When Er substituting for Li at a (11-20)-oriented 180° domain wall in R3c LiNbO₃ (Y wall, defect charged +2, at (0.25, 0.25, 0.25) of the rhombohedral cell of the unpolarized parent, 82 Å² of wall for each defect) is calculated with r2SCAN+rVV10 (remark: not checked against measurements), the activation energy for motion of an equal area of pristine domain wall is 0.212 eV. When La in place of Hf paired with a vacancy of O at the 180° domain wall on (100) in polar orthorhombic (Pca21) HfO2 (with the tetragonal pattern reversed and the polar layers in register, charge +1, defect at (0, 0, 0) and (0.25, -0.25, 0.25) of the non-polar parent's cell, 3-fold O site, one defect per 51 Å² of wall, wall moving with oxygen crossing the cation plane) is calculated with r2SCAN+rVV10 (remark: not checked against measurements), the activation energy for motion of an equal area of pristine domain wall is 0.097 eV. We ran r2SCAN on r2SCAN+rVV10 geometries on Fe in place of Ti paired with a vacancy of O at the head-to-tail 90° domain wall on (101) in tetragonal PbTiO3 (charge +1, defect at (0.5, 0.5, 0.5) and (0, 0.5, 0.5) of the non-polar parent's cell, one defect per 89 Å² of wall) (remark: not checked against measurements; a lower bound) and found that its activation energy for motion of an equal area of pristine domain wall is 0.047 eV. We ran r2SCAN on r2SCAN+rVV10 geometries on Ca substituting for Al at the 180° domain wall on (10-10) in wurtzite AlN (zigzag inversion domain boundary (IDB*), charge state q = -1, one defect per 185 Å² of wall, planar wall motion) (remark: not checked against measurements) and found that its activation energy for motion of an equal area of pristine domain wall is 6.017 eV. When wz-AlN with V_N at the 180° DW on (21-30) (IDB* wall with kinks 2½ cells apart that move as it steps, under +2% biaxial strain transverse to the polar axis, one defect of charge +1 per 82 Å² of wall) is calculated with HSE06 on r2SCAN+rVV10 geometries (remark: not checked against measurements), the activation energy for motion of an equal area of pristine domain wall is 0.824 eV. We ran r2SCAN+rVV10 on H dopant on the O site at the 180° (010) domain wall in orthorhombic Pca2_1 HfO₂ (3-coordinate O site, defect at (0.25, 0.75, 0.25) of the nonpolar prototype cell, charge state +1, one per 53 Å² of a Pbca-type wall that reverses the tetragonal pattern, keeps polar-layer registry and moves with O crossing the cation plane) (remark: not checked against measurements) and found that its activation energy for motion of an equal area of pristine domain wall is 0.826 eV. We ran r2SCAN on r2SCAN+rVV10 geometries on La_Hf–V_O complex at the 180° (100) domain wall in orthorhombic Pca2_1 Hf₀.₅Zr₀.₅O₂ (with the tetragonal pattern reversed and the polar layers in register, cations ordered in planes that alternate along c, charge +1, defect at (0, 0, 0) and (-0.25, -0.25, -0.25) of the non-polar parent's cell, 3-fold O site, one defect per 51 Å² of wall, wall moving with oxygen crossing the cation plane) (remark: not checked against measurements) and found that its activation energy for motion of an equal area of pristine domain wall is 0.105 eV. When an O-site vacancy at the (100)-plane 180° domain wall in Pca2₁ orthorhombic Hf₀.₅Zr₀.₅O₂ (DW with no tetragonal-mode reversal or polar-layer shift, alternating (001) cation planes, charge state 0, 3-coordinate O site at (0.25, 0.75, 0.25) of the nonpolar parent, 51 Å² of DW per defect, DW migration with O kept inside its cation tetrahedron) is calculated with r2SCAN+rVV10 (remark: not checked against measurements; depends on the cell's width), the activation energy for motion of an equal area of pristine domain wall is 0.281 eV. When N dopant on the O site at the 180° (010) domain wall in orthorhombic Pca2_1 HfO₂ (3-coordinate O site, defect at (0.25, 0.75, 0.25) of the nonpolar prototype cell, charge state -1, one per 53 Å² of a Pbca-type wall that reverses the tetragonal pattern, keeps polar-layer registry and moves with O crossing the cation plane) is calculated with PBEsol on r2SCAN+rVV10 geometries (remark: not checked against measurements), the activation energy for motion of an equal area of pristine domain wall is 0.806 eV. We ran LDA on r2SCAN+rVV10 geometries on C substituting for N at the 180° domain wall on (10-10) in wurtzite AlN (zigzag inversion domain boundary (IDB*), charge state q = -1, one defect per 185 Å² of wall, planar wall motion) (remark: not checked against measurements) and found that its activation energy for motion of an equal area of pristine domain wall is 5.791 eV. When Y dopant on the Hf site at the 180° (010) domain wall in orthorhombic Pca2_1 Hf₀.₅Zr₀.₅O₂ (with the tetragonal pattern kept and the polar layers in register, cations ordered in planes that alternate along c, at -2% biaxial strain across the polar axis, charge -1, defect at (0, 0, 0) of the non-polar parent's cell, one defect per 53 Å² of wall, wall moving with oxygen staying in its cation tetrahedron) is calculated with r2SCAN+rVV10 (remark: not checked against measurements), the activation energy for motion of an equal area of pristine domain wall is 0.116 eV. We ran r2SCAN+rVV10 on Ta substituting for Al at the 180° domain wall on (10-10) in wurtzite AlN (zigzag inversion domain boundary (IDB*), charge state q = +2, one defect per 185 Å² of wall, planar wall motion) (remark: not checked against measurements) and found that its activation energy for motion of an equal area of pristine domain wall is 6.034 eV. We ran r2SCAN on r2SCAN+rVV10 geometries on a vacancy of O at the 180° domain wall on (100) in polar orthorhombic (Pca21) HfO2 (with the tetragonal pattern reversed and the polar layers in register, charge +2, defect at (0.25, 0.75, 0.25) of the non-polar parent's cell, 3-fold O site, one defect per 51 Å² of wall, wall moving with oxygen crossing the cation plane) (remark: not checked against measurements) and found that its activation energy for motion of an equal area of pristine domain wall is 0.090 eV. We ran HSE06 on r2SCAN+rVV10 geometries on Al in place of Hf at the head-to-tail 90° domain wall on (011) in polar orthorhombic (Pca21) HfO2 (a twin that exchanges b and c, by the operation (a,c,b), charge -1, defect at (0.5, 0.5, 0) of the non-polar parent's cell, one defect per 74 Å² of wall, wall moving with oxygen staying in its cation tetrahedron) (remark: not checked against measurements) and found that its activation energy for motion of an equal area of pristine domain wall is 0.060 eV. We ran r2SCAN+rVV10 on Sr in place of Hf at the 180° domain wall on (010) in polar orthorhombic (Pca21) Hf0.5Zr0.5O2 (with the tetragonal pattern kept and the polar layers in register, cations ordered in planes that alternate along c, charge -2, defect at (0, 0, 0) of the non-polar parent's cell, one defect per 53 Å² of wall, wall moving with oxygen staying in its cation tetrahedron) (remark: not checked against measurements) and found that its activation energy for motion of an equal area of pristine domain wall is 0.141 eV. When W dopant on the Hf site at the 180° (010) domain wall in orthorhombic Pca2_1 HfO₂ (sign-flipped tetragonal distortion, zero polar-layer shift, Pbca-like at the wall, q = +2, defect at x = 0, y = 0, z = 0 of the nonpolar parent cell, areal density 1/(106 Å²) on the wall, wall migration with oxygen passing through the plane of cations) is calculated with PBEsol on r2SCAN+rVV10 geometries (remark: not checked against measurements), the activation energy for motion of an equal area of pristine domain wall is 1.488 eV. We ran r2SCAN+rVV10 on the Si_Hf point defect in Pca21-HfO₂, located at the 90° domain wall (head-to-tail configuration, wall plane (011)) (twin law (a,c,b) exchanging the b and c axes, defect in the 0 charge state at (0, 0, 0) of the nonpolar parent structure, one every 74 Å² of wall, wall migration path keeping each O in its own cation tetrahedron) (remark: not checked against measurements) and found that its activation energy for motion of an equal area of pristine domain wall is 0.069 eV. We ran r2SCAN on r2SCAN+rVV10 geometries on H in place of O at the 180° domain wall on (100) in polar orthorhombic (Pca21) Hf0.5Zr0.5O2 (with the tetragonal pattern reversed and the polar layers in register, cations ordered in planes that alternate along c, charge +1, defect at (0.25, 0.75, 0.25) of the non-polar parent's cell, 3-fold O site, one defect per 51 Å² of wall, wall moving with oxygen crossing the cation plane) (remark: not checked against measurements) and found that its activation energy for motion of an equal area of pristine domain wall is 0.105 eV. We ran PBEsol on r2SCAN+rVV10 geometries on Si in place of Zr at the 180° domain wall on (010) in polar orthorhombic (Pca21) ZrO2 (with the tetragonal pattern kept and the polar layers in register, charge 0, defect at (0, 0, 0) of the non-polar parent's cell, one defect per 54 Å² of wall, wall moving with oxygen staying in its cation tetrahedron) (remark: not checked against measurements) and found that its activation energy for motion of an equal area of pristine domain wall is 0.098 eV. We ran LDA on r2SCAN+rVV10 geometries on an Sc_Al–V_N pair at the 180° domain wall lying in the (11-20) plane of wurtzite AlN (armchair inversion DW, two-site defect carrying charge +1 at (0.333, 0.667, 0) and (0.333, 0.667, -0.5) in the high-symmetry nonpolar cell, 1 per 107 Å² of DW, motion in the flat-wall approximation) (remark: not checked against measurements) and found that its activation energy for motion of an equal area of pristine domain wall is 1.946 eV. We ran HSE06 on r2SCAN+rVV10 geometries on Y dopant on the Zr site at the 180° (100) domain wall in orthorhombic Pca2_1 ZrO₂ (no sign change of the tetragonal X2⁻ mode, polar layers in register, net charge -1, defect at fractional position (0, 0, 0) of the nonpolar parent, wall area 51 Å² per defect, wall migration by the shift-inside path (O stays in its cation tetrahedron)) (remark: not checked against measurements; depends on the cell's width) and found that its activation energy for motion of an equal area of pristine domain wall is 0.210 eV. We ran HSE06 on r2SCAN+rVV10 geometries on a vacancy of Li at the 180° domain wall on (11-20) in R3c LiTaO3 (Y wall, defect charged -1, at (0.25, 0.25, 0.25) of the rhombohedral cell of the unpolarized parent, 81 Å² of wall for each defect) (remark: not checked against measurements) and found that its activation energy for motion of an equal area of pristine domain wall is 0.099 eV. When Y in place of Hf paired with a vacancy of O at the 180° domain wall on (100) in polar orthorhombic (Pca21) HfO2 (with the tetragonal pattern kept and the polar layers in register, charge +1, defect at (0.5, 0, 0.5) and (0.25, -0.25, 0.75) of the non-polar parent's cell, 3-fold O site, one defect per 51 Å² of wall, wall moving with oxygen staying in its cation tetrahedron) is calculated with PBEsol on r2SCAN+rVV10 geometries (remark: not checked against measurements; depends on the cell's width), the activation energy for motion of an equal area of pristine domain wall is 0.321 eV. We ran PBEsol on r2SCAN+rVV10 geometries on Al dopant on the Zr site at the 180° (010) domain wall in orthorhombic Pca2_1 ZrO₂ (sign-flipped tetragonal distortion, zero polar-layer shift, Pbca-like at the wall, q = -1, defect at x = 0, y = 0, z = 0 of the nonpolar parent cell, areal density 1/(54 Å²) on the wall, wall migration with oxygen passing through the plane of cations) (remark: not checked against measurements) and found that its activation energy for motion of an equal area of pristine domain wall is 0.650 eV.